First-principles data

P42/nmc-phase ZrO2 whose cation sites are 18.8% Y and whose O sites are 4.69% vacant, the vacancies compensating the dopant, stress-free, Zr26Y6O61 SQS supercell, one configuration by LDA (remark: the tetragonal cell is distorted, and is tetragonal only on average; nearer to cubic than to tetragonal) => mean optical permittivity 5.29
tetragonal HfO2:Si (P42/nmc, Si at 6.25% of cations), epitaxial constraint: polar phase (001), biaxial strain 0%, orientation of lowest energy for this phase, 1 SQS, Hf30Si2O64 by r2SCAN+rVV10 (remark: not checked against measurements; the tetragonal cell is distorted, and is tetragonal only on average) => mean optical permittivity 4.61